At the r2SCAN+rVV10 level, Cu<sub>3</sub>BaTe<sub>3</sub> (space group P6<sub>3</sub>/m) shows an absorptive part of the interband relative permittivity at 3 eV of 6.1 and an absorptive part of the interband relative permittivity at 5 eV of 6.8.
At the r2SCAN+rVV10 level, Bi3SbAs4 (space group Pm-3m) shows an absorptive part of the interband relative permittivity at 0.5 eV of 356, an absorptive part of the interband relative permittivity at 0.75 eV of 451, an absorptive part of the interband relative permittivity at 1 eV of 172, an absorptive part of the interband relative permittivity at 1.25 eV of 76, an absorptive part of the interband relative permittivity at 1.5 eV of 37 and an absorptive part of the interband relative permittivity at 2 eV of 12.
At the r2SCAN level, Sn<sub>3</sub>AuPd<sub>4</sub>La<sub>2</sub> (space group P-4m2) shows an absorptive part of the interband relative permittivity at 3 eV of 8.7 and an absorptive part of the interband relative permittivity at 5 eV of 7.1.
At the r2SCAN level, CoZrP (space group P6<sub>3</sub>/mmc) shows an absorptive part of the interband relative permittivity at 3 eV of 8.4 and an absorptive part of the interband relative permittivity at 5 eV of 12.
According to r2SCAN, CuIr<sub>3</sub>La<sub>2</sub>As<sub>4</sub> (space group P-4m2) has an absorptive part of the interband relative permittivity at 3 eV of 12 and an absorptive part of the interband relative permittivity at 5 eV of 9.2.
According to r2SCAN+rVV10, RhPtS<sub>4</sub> (space group C2/m) has an absorptive part of the interband relative permittivity at 0.5 eV of 6.2, an absorptive part of the interband relative permittivity at 0.75 eV of 12, an absorptive part of the interband relative permittivity at 1 eV of 21, an absorptive part of the interband relative permittivity at 1.25 eV of 19, an absorptive part of the interband relative permittivity at 1.5 eV of 13 and an absorptive part of the interband relative permittivity at 2 eV of 13.
According to r2SCAN, Mg14GaBi (space group P-6m2) has an absorptive part of the interband relative permittivity at 0.5 eV of 169, an absorptive part of the interband relative permittivity at 0.75 eV of 104, an absorptive part of the interband relative permittivity at 1 eV of 73, an absorptive part of the interband relative permittivity at 1.25 eV of 51, an absorptive part of the interband relative permittivity at 1.5 eV of 42 and an absorptive part of the interband relative permittivity at 2 eV of 18.
At the r2SCAN+rVV10 level, IrBa<sub>2</sub>S (space group P2<sub>1</sub>/m) shows an absorptive part of the interband relative permittivity at 0.5 eV of 27, an absorptive part of the interband relative permittivity at 0.75 eV of 7.6, an absorptive part of the interband relative permittivity at 1 eV of 3.8, an absorptive part of the interband relative permittivity at 1.25 eV of 2.7, an absorptive part of the interband relative permittivity at 1.5 eV of 3.1 and an absorptive part of the interband relative permittivity at 2 eV of 7.8.
According to r2SCAN, AgCu<sub>7</sub> (space group P4/mmm) has an absorptive part of the interband relative permittivity at 0.5 eV of 23, an absorptive part of the interband relative permittivity at 0.75 eV of 5.2, an absorptive part of the interband relative permittivity at 1 eV of 2.0, an absorptive part of the interband relative permittivity at 1.25 eV of 0.99, an absorptive part of the interband relative permittivity at 1.5 eV of 0.68 and an absorptive part of the interband relative permittivity at 2 eV of 7.0.
At the r2SCAN level, TaPt3 (space group P63/mmc) shows an absorptive part of the interband relative permittivity at 0.5 eV of 18, an absorptive part of the interband relative permittivity at 0.75 eV of 21, an absorptive part of the interband relative permittivity at 1 eV of 28, an absorptive part of the interband relative permittivity at 1.25 eV of 29, an absorptive part of the interband relative permittivity at 1.5 eV of 32 and an absorptive part of the interband relative permittivity at 2 eV of 23.
At the r2SCAN+rVV10 level, GeTe (space group R-3m) shows an absorptive part of the interband relative permittivity at 3 eV of 28 and an absorptive part of the interband relative permittivity at 5 eV of 6.1.
According to r2SCAN, Sc4AsSe2 (space group Cmcm) has an absorptive part of the interband relative permittivity at 0.5 eV of 65, an absorptive part of the interband relative permittivity at 0.75 eV of 36, an absorptive part of the interband relative permittivity at 1 eV of 25, an absorptive part of the interband relative permittivity at 1.25 eV of 18, an absorptive part of the interband relative permittivity at 1.5 eV of 14 and an absorptive part of the interband relative permittivity at 2 eV of 11.
According to r2SCAN+rVV10, Sr2InSbP (space group P21/m) has an absorptive part of the interband relative permittivity at 0.5 eV of 4.1, an absorptive part of the interband relative permittivity at 0.75 eV of 3.0, an absorptive part of the interband relative permittivity at 1 eV of 2.8, an absorptive part of the interband relative permittivity at 1.25 eV of 4.0, an absorptive part of the interband relative permittivity at 1.5 eV of 6.6 and an absorptive part of the interband relative permittivity at 2 eV of 8.7.
At the r2SCAN level, Ca2YZn4Ge4 (space group Immm) shows an absorptive part of the interband relative permittivity at 0.5 eV of 17, an absorptive part of the interband relative permittivity at 0.75 eV of 13, an absorptive part of the interband relative permittivity at 1 eV of 14, an absorptive part of the interband relative permittivity at 1.25 eV of 14, an absorptive part of the interband relative permittivity at 1.5 eV of 15 and an absorptive part of the interband relative permittivity at 2 eV of 15.
According to r2SCAN, CoCrMo (space group Imma) has an absorptive part of the interband relative permittivity at 3 eV of 29 and an absorptive part of the interband relative permittivity at 5 eV of 11.
According to r2SCAN, AgPd<sub>4</sub> (space group Immm) has an absorptive part of the interband relative permittivity at 3 eV of 9.4 and an absorptive part of the interband relative permittivity at 5 eV of 5.1.
According to r2SCAN, Pd<sub>2</sub>SrBaAs<sub>4</sub> (space group Amm2) has an absorptive part of the interband relative permittivity at 0.5 eV of 62, an absorptive part of the interband relative permittivity at 0.75 eV of 37, an absorptive part of the interband relative permittivity at 1 eV of 23, an absorptive part of the interband relative permittivity at 1.25 eV of 16, an absorptive part of the interband relative permittivity at 1.5 eV of 12 and an absorptive part of the interband relative permittivity at 2 eV of 8.9.
According to r2SCAN, Ba2Pt4AuAs3 (space group P-4m2) has an absorptive part of the interband relative permittivity at 0.5 eV of 42, an absorptive part of the interband relative permittivity at 0.75 eV of 30, an absorptive part of the interband relative permittivity at 1 eV of 17, an absorptive part of the interband relative permittivity at 1.25 eV of 14, an absorptive part of the interband relative permittivity at 1.5 eV of 16 and an absorptive part of the interband relative permittivity at 2 eV of 16.
According to r2SCAN, AuAgCaBa (space group Amm2) has an absorptive part of the interband relative permittivity at 3 eV of 4.6 and an absorptive part of the interband relative permittivity at 5 eV of 4.6.
According to r2SCAN, Al<sub>2</sub>La<sub>3</sub>Ba (space group Pmc2<sub>1</sub>) has an absorptive part of the interband relative permittivity at 3 eV of 9.0 and an absorptive part of the interband relative permittivity at 5 eV of 5.2.
According to r2SCAN, YAg5Zn7 (space group Imm2) has an absorptive part of the interband relative permittivity at 3 eV of 8.8 and an absorptive part of the interband relative permittivity at 5 eV of 4.8.
At the r2SCAN level, AuCu<sub>4</sub>Th (space group F-43m) shows an absorptive part of the interband relative permittivity at 0.5 eV of 24, an absorptive part of the interband relative permittivity at 0.75 eV of 28, an absorptive part of the interband relative permittivity at 1 eV of 18, an absorptive part of the interband relative permittivity at 1.25 eV of 8.7, an absorptive part of the interband relative permittivity at 1.5 eV of 26 and an absorptive part of the interband relative permittivity at 2 eV of 34.
At the r2SCAN level, Zn<sub>5</sub>Ni<sub>3</sub> (space group Cmmm) shows an absorptive part of the interband relative permittivity at 3 eV of 15 and an absorptive part of the interband relative permittivity at 5 eV of 8.7.
At the r2SCAN level, AlCu<sub>5</sub>Ge (space group P4/mmm) shows an absorptive part of the interband relative permittivity at 0.5 eV of 32, an absorptive part of the interband relative permittivity at 0.75 eV of 24, an absorptive part of the interband relative permittivity at 1 eV of 24, an absorptive part of the interband relative permittivity at 1.25 eV of 18, an absorptive part of the interband relative permittivity at 1.5 eV of 11 and an absorptive part of the interband relative permittivity at 2 eV of 6.4.
At the r2SCAN level, RhMn<sub>3</sub> (space group I4/mmm) shows an absorptive part of the interband relative permittivity at 0.5 eV of 41, an absorptive part of the interband relative permittivity at 0.75 eV of 34, an absorptive part of the interband relative permittivity at 1 eV of 39, an absorptive part of the interband relative permittivity at 1.25 eV of 34, an absorptive part of the interband relative permittivity at 1.5 eV of 33 and an absorptive part of the interband relative permittivity at 2 eV of 29.
According to r2SCAN, RuMnAs (space group P-62m) has an absorptive part of the interband relative permittivity at 3 eV of 20 and an absorptive part of the interband relative permittivity at 5 eV of 8.6.
According to r2SCAN, Al<sub>5</sub>Ni<sub>2</sub>Sr (space group Immm) has an absorptive part of the interband relative permittivity at 3 eV of 16 and an absorptive part of the interband relative permittivity at 5 eV of 6.7.
At the r2SCAN level, InAuAg<sub>2</sub> (space group I4/mmm) shows an absorptive part of the interband relative permittivity at 3 eV of 3.0 and an absorptive part of the interband relative permittivity at 5 eV of 3.9.
At the r2SCAN level, SnGaRh (space group F-43m) shows an absorptive part of the interband relative permittivity at 3 eV of 16 and an absorptive part of the interband relative permittivity at 5 eV of 6.3.
At the r2SCAN level, TiVCo (space group Amm2) shows an absorptive part of the interband relative permittivity at 3 eV of 23 and an absorptive part of the interband relative permittivity at 5 eV of 9.6.
At the r2SCAN level, Y<sub>6</sub>GeAs<sub>2</sub>S<sub>3</sub> (space group C2/m) shows an absorptive part of the interband relative permittivity at 3 eV of 7.1 and an absorptive part of the interband relative permittivity at 5 eV of 7.1.
According to r2SCAN, Zr<sub>6</sub>C<sub>5</sub>O (space group C2/m) has an absorptive part of the interband relative permittivity at 3 eV of 8.9 and an absorptive part of the interband relative permittivity at 5 eV of 10.